DFT results

formula	case	functional	remark	log10 of the uptake rate ratio of W(110) to SiO2 at 250 °C	log10 of the uptake rate ratio of W(110) to SiO2 at 400 °C	log10 of the uptake rate ratio of W(110) to SiO2 at 550 °C
W(110) (clean) vs. a-SiO2 (4.1 OH nm⁻²)	initial uptake of MoCl5 after the inhibitor pentanenitrile (100 Pa; a layer with a one-molecule gap in each cell wherever it stays), gas-phase precursor at a pressure of 10 Pa	transition-state theory on optB88-vdW//r²SCAN+rVV10 (no better than guessing on published processes)	r2SCAN+rVV10 missed its lab check on sticking probabilities; first steps on ideal surfaces, not a film's selectivity; one patch of a glass that a learned potential made; the slab has a lower form; this approach missed its lab check on selectivity; uptake on SiO2 may be too low; uptake on W(110) may be too high	0.0	0.4	1.0